Sb_P^{×} (site 2 of 2) in Ga7P2As2Sb3 in #8 (28-site supercell) was studied in DFT-r2SCAN, where its mean outward displacement of first-shell atoms from the defect site equals 0.193 Å and its max. displacement of host atoms equals 0.271 Å.
Within DFT-r2SCAN, a neutral Mg vacancy (site 1 of 2) in Mg2HfSnO6 in R3 (40-atom cell) is found to have a mean outward displacement of first-shell atoms from the defect site of 0.192 Å and a max. displacement of host atoms of 0.277 Å.
Within DFT-r2SCAN, V_Mo^{×} in MoNbN2 in #51 (32-site supercell) is found to have a mean outward displacement of first-shell atoms from the defect site of 0.049 Å and a max. displacement of host atoms of 0.080 Å.
Within DFT-r2SCAN, a neutral W vacancy (next to 4 Ta and 4 W) in Ta2W3 in R-3m (35-atom cell) is found to have a mean outward displacement of first-shell atoms from the defect site of -0.051 Å and a max. displacement of host atoms of 0.082 Å.
A neutral Pd vacancy in PdBiS in P213 (24-atom cell) was studied in DFT-r2SCAN, where its mean outward displacement of first-shell atoms from the defect site equals -0.036 Å and its max. displacement of host atoms equals 0.133 Å.
Within DFT-r2SCAN, V_Al^{×} in AlMoWTi in #216 (32-site supercell) is found to have a mean outward displacement of first-shell atoms from the defect site of -0.219 Å and a max. displacement of host atoms of 0.434 Å.
A neutral I vacancy (next to 2 Cd and 1 Sn) in CdSn2I6 in C2/m (27-atom cell) was studied in rVV10, where its mean outward displacement of first-shell atoms from the defect site equals 0.048 Å and its max. displacement of host atoms equals 0.418 Å.
Within DFT-r2SCAN, V_O^{×} (next to 6 Zn) in Zn4Mg3O7 in #12 (28-site supercell) is found to have a mean outward displacement of first-shell atoms from the defect site of -0.085 Å and a max. displacement of host atoms of 0.114 Å.
V_Ta^{×} in Ta2Hf2C3N in #47 (32-site supercell) was studied in DFT-r2SCAN, where its mean outward displacement of first-shell atoms from the defect site equals 0.116 Å and its max. displacement of host atoms equals 0.156 Å.
Within r2SCAN+D3(BJ), V_I^{×} (site 2 of 2) in NbCl2I2 in #71 (40-site supercell) is found to have a mean outward displacement of first-shell atoms from the defect site of 0.217 Å and a max. displacement of host atoms of 0.436 Å.
Te_Hg^{×} in HgTeSe2 in #12 (36-site supercell) was studied in r2SCAN+D3(BJ), where its mean outward displacement of first-shell atoms from the defect site equals 0.244 Å and its max. displacement of host atoms equals 0.510 Å.
A neutral Mo vacancy (site 2 of 2) in TiMo3Te8 in P-6m2 (36-atom cell) was studied in r2SCAN+rVV10, where its mean outward displacement of first-shell atoms from the defect site equals -0.019 Å and its max. displacement of host atoms equals 0.041 Å.
Within DFT-r2SCAN, Na_Ag^{×} in Ag2Na4PSb in #38 (32-site supercell) is found to have a mean outward displacement of first-shell atoms from the defect site of 0.079 Å and a max. displacement of host atoms of 0.160 Å.
Within DFT-r2SCAN, Sb_Se^{×} in Sc6Sb3AsSe2 in #12 (36-site supercell) is found to have a mean outward displacement of first-shell atoms from the defect site of 0.057 Å and a max. displacement of host atoms of 0.063 Å.
Within DFT-r2SCAN, a neutral Sr vacancy (12-fold site) in SrLaO in P-1 (36-atom cell) is found to have a mean outward displacement of first-shell atoms from the defect site of -0.027 Å and a max. displacement of host atoms of 0.316 Å.
Al_In^{×} in AlIn2ScN4 in #166 (32-site supercell) was studied in DFT-r2SCAN, where its mean outward displacement of first-shell atoms from the defect site equals -0.134 Å and its max. displacement of host atoms equals 0.146 Å.